Simulation summary

crystal & space group & case & method & remark & energy relative to the R-3m phase [meV atom⁻¹] \\
\hline
wurtzite gallium(III) antimonide & #186 & - & DFT (PBEsol) & - & -262.8 \\
NiFe & Pm-3m & - & optB88-vdW & doubtful: it includes the strain energy of another functional's geometry & 67.32 \\
titanium(II) sulfide (TiS) & #216 & - & PET-OMat-S (machine-learned potential) & - & 367.5 \\
ordered Si0.5Ge0.5 & #194 & - & DFT (PBEsol) & doubtful: it includes the strain energy of another functional's geometry & 259.9 \\
ordered Hf0.5Zr0.5O2 & #88 & - & LAK & doubtful: it includes the strain energy of another functional's geometry & -46.45 \\
lithium cobaltate (LiCoO2) & #123 & - & PET-OMat-S (machine-learned potential) & - & 155.2 \\
ordered Sc0.5Al0.5N & #33 & - & optB86b-vdW & doubtful: it includes the strain energy of another functional's geometry & 37.95 \\
hexagonal close-packed elemental silver & - & started as hcp & MACE-MPA-0 (machine-learned potential) & - & 0.47 \\
EuGe2-type calcium disilicide & - & - & DFT (PBE) & doubtful: it includes the strain energy of another functional's geometry & 20.94 \\
cadmium(II) chloride (CdCl2) & #225 & - & DFT (PBE) & doubtful: it includes the strain energy of another functional's geometry & 221.1 \\
h-magnesia & - & - & WC & doubtful: it includes the strain energy of another functional's geometry & 4.92 \\
MgO2 & P42/mnm & - & PW91 & doubtful: it includes the strain energy of another functional's geometry & 779.1 \\
Cu3Au-type AuAg3 & - & - & PET-OMat-S (machine-learned potential) & - & -28.17 \\
ScHO2 & #11 & - & rev-vdW-DF2 & - & -21.80 \\
nickel(IV) oxide (NiO2) & #227 & - & LDA+U & - & -4.46 \\
Sb & P63/mmc & - & DFT-LDA & doubtful & 195.6 \\
nickel dichloride (NiCl2) & #225 & - & LDA (VWN) & doubtful: it includes the strain energy of another functional's geometry & 538.0 \\
ordered Sc0.5In0.5N & #33 & - & DFT-LDA & - & 67.33 \\
ordered Mg0.75Zn0.25O & #65 & - & DFT (PBE) & - & -2.48 \\
zincblende Si0.5Sn0.5 & - & - & LDA (VWN) & doubtful: it includes the strain energy of another functional's geometry & -80.08 \\
Ni3Cu & #65 & - & SevenNet-0 (machine-learned potential) & - & 44.68 \\
gallium monosulfide (GaS) & #216 & - & PET-MAD-S 1.6 (machine-learned potential) & doubtful: it includes the strain energy of another functional's geometry & 704.9 \\
1T-WS2 & P-3m1 & - & DFT (PBE) & doubtful: it includes the strain energy of another functional's geometry & 4.32 \\
ordered In0.5Ga0.5N & #33 & - & MACE-MPA-0 (machine-learned potential) & - & -386.4 \\